First-principles data

| crystal | space group | method | density [g/cm³] | energy above competing phases [meV/atom] | states at Fermi level [per eV per atom] |
|---|---|---|---|---|---|
| tetragonal Nb2S (niobium sulfide) | P4/nmm | PBEsol | 7.29 | 68 | 0.67 |